1. elementary step SiH3N(C(CH3)(NCH3))(CH3)* → SiH3* + Me-amd* on CsCl-structured RuSi(110) with mixed Ru/Si termination, Me-amd: N,N'-dimethylacetamidinate: harmonic transition-state theory on rev-vdW-DF2 (remark: this method missed its lab check on barriers; it probably has a faster way to split) log10(kf/s⁻¹) at 200 °C 5.5, log10(kf/s⁻¹) at 300 °C 6.7, log10(kf/s⁻¹) at 400 °C 7.6, log10 kb (s⁻¹ per site, unit coverages) at 300 °C 4.9, log10 of the fraction of gas-phase collisions with the surface that lead to reaction at 300 °C 0.0
2. HNiPr2 adsorbed on the bare (111) facet of Cu, molecular adsorption, coverage 1.14 nm⁻²: vdW-DF2 (remark: the same calculation in r2SCAN+rVV10 missed its lab check) binding energy to the surface (negative if bound) -0.61 eV